Computed values

formula & case & theory & remark & result \\
\hline
free-standing (111) slab of polar orthorhombic (Pca21) HfO$_{2}$ with 3 cation layers & c-axis polarization, 1×2 surface periodicity, positive face gaining and negative face losing 1 O²⁻ per 90 Å² & one-shot HSE06 on r²SCAN+rVV10 orbitals and geometries & not checked against measurements; the k-mesh can miss a band edge & electron affinity E$_{vac}$ − E$_{C}$ (bulk E$_{C}$, surface with positive bound polarization charge) 2.01 eV; electron affinity of the P− face measured from the bulk E$_{C}$ 1.80 eV \\
vacuum-separated ZrO$_{2}$ (010) slab containing 6 cation layers and constructed from the monoclinic structure (space group P21/c) & uncovered surfaces, 2×1 periodic cell & HSE06 on r²SCAN+rVV10 geometries & not checked against measurements; the k-mesh can miss a band edge & E$_{vac}$ − E$_{CBM}$(bulk) averaged over both faces 3.60 eV \\
a free-standing (001) film of 6 cation layers cut from anatase (I41/amd) TiO2 & 2×2 cell, with 6 H2O taken up on each face per 57 Å² cell & one-shot HSE06 on r²SCAN+rVV10 orbitals and geometries & not checked against measurements; some molecules are loosely bound and turn easily; sensitive to the arrangement of H; one-shot gaps come out too wide in this compound; the k-mesh can miss a band edge & depth of the conduction band minimum below the higher of the two surface vacuum levels 2.91 eV; electron affinity (EA) on the lower-vacuum-level side 2.85 eV; theoretical bandgap (counting any surface states) 4.0 eV \\
unsupported (110) nanosheet comprising 6 cationic layers of t-Hf$_{0.5}$Zr$_{0.5}$O$_{2}$ (P42/nmc) & indexed with a = 3.6 Å, b = 3.6 Å, c = 5.2 Å, alternating Hf/Zr layers, coverage of 1 HCl per 26 Å² surface cell on each side & one-shot HSE06 on r²SCAN+rVV10 orbitals and geometries & not checked against measurements; it may have no barrier to the lower form; sensitive to the arrangement of H; only metastable; the k-mesh can miss a band edge & E$_{vac}$ − E$_{CBM}$(bulk) averaged over both faces 2.45 eV \\
freestanding 6-cation-layer (001) slab cleaved from bulk C2/m β-Ga$_{2}$O$_{3}$ & 12.2 × 3.0 × 5.8 Å cell setting, 2×1 lateral supercell, uptake of 2 HCl per 37 Å² of each surface & one-shot HSE06 on r²SCAN+rVV10 orbitals and geometries & not checked against measurements; sensitive to the arrangement of H; the k-mesh can miss a band edge & E$_{vac}$ − E$_{CBM}$(bulk) averaged over both faces 4.84 eV \\
free-standing SnO$_{2}$(100) thin film (rutile, P42/mnm, 5 cation layers) & unpassivated & one-shot HSE06 on r²SCAN+rVV10 orbitals and geometries & not checked against measurements; a one-shot gap may be too wide; the k-mesh can miss a band edge & E$_{vac}$ − E$_{CBM}$(bulk) averaged over both faces 6.38 eV \\
a free-standing (110) film of 12 cation layers cut from rock salt (Fm-3m) MgO & bare & one-shot HSE06 on r²SCAN+rVV10 orbitals and geometries & not checked against measurements; the k-mesh can miss a band edge & E$_{vac}$ − E$_{CBM}$(bulk) averaged over both faces 0.02 eV \\